{"compound": "rutile RuO₂", "method": "vdW-DF-cx", "magnetic moment per atom [μB/atom]": 0.0}